| compound | case | method | remark | quadrupole coupling C_Q of ¹⁷O [MHz] | field-gradient asymmetry η |
|---|---|---|---|---|---|
| underdense amorphous InGaZnO₄ of density 5.53 g/cm³ | O atom (bonded to 2 In and 1 Ga at 1.85 to 2.35 Å), pristine, quenched model 5 | r2SCAN | such values missed their lab check; a learned potential made the glass | 6.02 | 0.54 |